formula  space group  theory  remark  ΔE_f [eV/atom]
ordered Si₀.₆₂₅Ge₀.₃₇₅  P1, No. 1  DFT (LDA)  doubtful: it includes the strain energy of another functional's geometry  0.1
KLaTe2  R3m  MS2  doubtful: it includes the strain energy of another functional's geometry  -1.5